crystal & space group & theory & result \\
\hline
cubic Zn$_5$I$_2$O$_{12}$ (zinc orthoperiodate) & Pn$\bar{3}$, no. 201 & r²SCAN & volume per atom 11 Å3/atom \\
orthorhombic GaNiSm & Pnma, no. 62 & r²SCAN & mass per unit volume 8.36 g/cm³; decomposition energy ΔE$_d$ (compound minus competing phases) -16 meV atom⁻¹; electronic DOS g(E$_F$) 0.59 per eV per atom \\
orthorhombic FeWB$_6$ & Pmmn, no. 59 & a learned potential, on a structure that the potential relaxed and DFT didn't & volume after relaxation with a machine-learning interatomic potential instead of DFT 7.90 Å3/atom; energy of formation ΔE$_f$ from a machine-learned interatomic potential at the geometry optimized with that potential rather than DFT -0.087 eV/atom; MLP-predicted formation energy with respect to competing phases for a structure relaxed by the MLP only, without DFT 107 meV atom⁻¹ \\
orthorhombic AuCs$_3$I$_2$ & Amm2, no. 38 & G0W0@r²SCAN & quasi-particle gap from single-shot GW 4.36 eV \\